DFT results

| formula | symmetry | case | theory | remark | result |
|---|---|---|---|---|---|
| RhCuAl₄(100) slab | I422, No. 97 | 11.9 Å film | PBE | - | work function 4.23 eV |
| B20 FeSi | - | Co_Fe defect, 1 in 16 | PBEsol | - | calculated gap between the highest occupied and lowest unoccupied levels 0.000 eV |
| NaSrAs | P6̄2m, No. 189 | - | PBEsol | - | calculated smallest direct gap 0.868 eV |
| TiMo₄(110) slab | I4/m, No. 87 | 15.0 Å film | LDA | - | work function 3.73 eV |
| ε-HfH₂(100) slab | I4/mmm, No. 139 | 8.7 Å film | r²SCAN | - | calculated energy band gap 0.00 eV |
| Sb₂STe₂ | R3m, No. 160 | ultrathin sheet, 2 layers | r2SCAN+D3(BJ) | - | calculated energy band gap 0.44 eV |
| Ga₃Al₅Sb₈ | Cm, No. 8 | v_Al⁰ defect (site 3 of 4), 32-atom cell, from the pure elements | revPBE+D3(BJ) | doubtful: it includes the strain energy of another functional's geometry | energy of formation 2.27 eV |
| Sr₂TiNbO₆ | P4/mmm, No. 123 | - | PBE | - | DOS within ~0.4 eV of EF 0.195 states/eV per atom |